Calculated properties

We ran r2SCAN+rVV10 on CsCuS in Cmcm (at 300 K) and found that its median speed of heat-carrying phonons along the lowest-κ direction is 1.0 km s⁻¹ and its median phonon scattering time for heat-carrying modes in the direction of poorest heat conduction is 13 ps. We ran r2SCAN+rVV10 and r2SCAN on In2Te2Se in Cc and found that its elastic stiffness constant C44 is 7.1 GPa, its elastic stiffness constant C55 is 11.2 GPa, its elastic stiffness constant C66 is 16.6 GPa, its elastic stiffness constant C15 is 4.2 GPa, its elastic stiffness constant C25 is -5.0 GPa and its elastic stiffness constant C35 is -1.8 GPa. When Gd₃RuO₇ in Cmcm is calculated with PBEsol+U (remark: has imaginary modes; without LO-TO splitting), the highest phonon wavenumber at q = 0 (without LO–TO splitting) is 773 cm⁻¹. When Sr₅Ga₆O₁₄ in P2₁/c is calculated with DFT (r2SCAN) (remark: without LO-TO splitting), the highest phonon wavenumber at q = 0 (without LO–TO splitting) is 765 cm⁻¹. When Ba3PtS2 in Immm is calculated with r2SCAN and r2SCAN+rVV10, the maximum polar-mode LO frequency ω_LO is 242 cm⁻¹. We ran DFT (r2SCAN) on VIrGe in F4̄3m (remark: signs depend on the cell's orientation) and found that its lattice-mediated part of the Pockels coefficient r41 is -0.63 pm/V. When La₂PdO₂ in I4/mmm is calculated with DFT (r2SCAN), the static dielectric constant κ is 38.5. When conduction-band electrons in BaGa₂O₄ in Cc is calculated with r2SCAN + spin-orbit coupling, the Seebeck coefficient S at T = 300 K and doping concentration 1e+18 cm⁻³ is -373 μV/K, the Seebeck coefficient S at T = 300 K and doping concentration 1e+19 cm⁻³ is -186 μV/K and the Seebeck coefficient S at T = 300 K and doping concentration 1e+20 cm⁻³ is -55 μV/K. We ran r2SCAN+rVV10 and r2SCAN on ZnBeTe2 in Pna21 and found that its frequency ω of the strongest infrared-active mode is 442 cm⁻¹, its absolute infrared intensity of the most intense band is 165 km/mol, its summed IR intensity ΣI_IR is 978 km/mol and its maximum polar-mode LO frequency ω_LO is 474 cm⁻¹. We ran DFT (r2SCAN) on TbCl₂F in C2/c (at 600 K) and found that its cubic anharmonic force as a percentage of the harmonic force at classical thermal displacements is 25, its 100 × τ_4ph⁻¹/τ_total⁻¹ for heat-carrying modes is 15 and its percentage of lattice thermal conductivity from wave-like tunnelling is 23. We ran HSE06 + spin-orbit coupling on valence-band holes in AgCd₂InSe₄ in I4̄2m and found that its max. power factor/τ (T = 300 K) is 6.7 ×10¹⁰ W/(m K² s), its max. power factor/τ (T = 600 K) is 24 ×10¹⁰ W/(m K² s) and its max. power factor/τ (T = 900 K) is 44 ×10¹⁰ W/(m K² s). When alpha-VO(SO₄) in P4/n (at 300 K) is calculated with r2SCAN+U+rVV10, the cubic anharmonic force as a percentage of the harmonic force at classical thermal displacements is 13, the 100 × τ_4ph⁻¹/τ_total⁻¹ for heat-carrying modes is 14 and the percentage of lattice thermal conductivity from wave-like tunnelling is 2. We ran r2SCAN + spin-orbit coupling on Cu2ZnTiS4 in I-42m (remark: The undoped crystal's own electrons and holes change the coefficient by 10 μV/K or more up to 10¹⁸ per cm³ at 600 K and up to 10¹⁹ at 900 K, and the second set's often at heavier doping and lower temperature too. Those values, of which some even have their sign reversed, hang on the gap, and on giving electrons and holes the same relaxation time. r2SCAN usually makes a gap too narrow. HSE06 gives these bands a gap of 1.64 eV) and found that its intrinsic a-axis conductivity per unit relaxation time (σ_a/τ) at T = 600 K is 0.0084 ×10¹⁸ per Ω m s, its intrinsic a-axis conductivity per unit relaxation time (σ_a/τ) at T = 900 K is 0.17 ×10¹⁸ per Ω m s, its σ_cc/τ at zero doping and T = 600 K is 0.0026 ×10¹⁸ per Ω m s and its σ_cc/τ at zero doping and T = 900 K is 0.054 ×10¹⁸ per Ω m s. When Gd(HF)(BF4)2F in P21/m is calculated with DFT (r2SCAN) (remark: has imaginary modes), the maximum imaginary frequency in the phonon spectrum (given as negative) is -25 cm⁻¹, the largest phonon frequency in the Brillouin zone is 3342 cm⁻¹ and the highest zone-center longitudinal optical phonon frequency is 3342 cm⁻¹. We ran r2SCAN+rVV10 and r2SCAN on Rb₂Pt₃S₄ in Fmmm and found that its frequency ω of the strongest infrared-active mode is 283 cm⁻¹, its absolute infrared intensity of the most intense band is 143 km/mol, its summed IR intensity ΣI_IR is 546 km/mol and its maximum polar-mode LO frequency ω_LO is 316 cm⁻¹. When RbZn4As3 in P4/mmm is calculated with DFT (r2SCAN), the rms atomic displacement of rubidium per Cartesian direction at 0 K is 0.057 Å, the rms atomic displacement of zinc per Cartesian direction at 0 K is 0.053 Å and the rms atomic displacement of arsenic per Cartesian direction at 0 K is 0.046 Å.